DFT results

[SOGGA] MgZn4S4Se (R3m): formation energy = -0.84 eV per atom
[DFT (r2SCAN)] LuRh2PtB (P4/mmm): formation energy = -0.92 eV per atom
[PET-MAD-S 1.6 (machine-learned potential)] Mg2BaPAs (P3m1, #156): formation energy = -1.15 eV per atom
[AM05] CoNiGe4 (R-3m) (remark: doubtful: it includes the strain energy of another functional's geometry): formation energy = -0.24 eV per atom